DFT results

NbBr4 (niobium tetrabromide) (#12), substitutional tellurium on the bromine site (site 3 of 3), x_Te = 12.5% by DFT (LDA) (remark: doubtful: the moment doesn't fit the electron count, so bands are partly filled on this k-mesh) -> net spin moment of the cell 0.647 μB, largest spin moment on one atom 0.192 μB
InAlGaScO6 (#146), substitutional mercury on the aluminum site, 1 out of 4 by r2SCAN+rVV10 -> net spin moment of the cell 1 μB, largest spin moment on one atom 0.184 μB
Zn2TiO4 (zinc orthotitanate) (#95), neutral titanium vacancy, 28-atom simulation cell by DFT (r2SCAN) -> net spin moment of the cell 4 μB, largest spin moment on one atom 0.640 μB
CdS (I-4m2), Mn substituting for Cd, under +2% of biaxial strain in the (001) plane, 25% Mn by DFT (r2SCAN) -> net spin moment of the cell 5 μB, largest spin moment on one atom 4.384 μB
CrAlO2Cl2 (Pmm2), N substituting for O (site 2 of 2), 12.5% N by optB86b-vdW+U -> net spin moment of the cell 11 μB, largest spin moment on one atom 2.938 μB
Ag2ReCl6 (#148), neutral rhenium vacancy, 36-atom simulation cell by DFT (PBE) -> net spin moment of the cell 5 μB, largest spin moment on one atom 1.401 μB
GeSn5N8 (F-43m), Sb substituting for Sn (4-fold site), 20% Sb by LDA (VWN) (remark: doubtful) -> net spin moment of the cell 0.000 μB, largest spin moment on one atom 0.000 μB
wurtzite aluminum nitride, substitutional tin on the aluminum site, 1 out of 18 by DFT (LDA) -> net spin moment of the cell 0.926 μB, largest spin moment on one atom 0.440 μB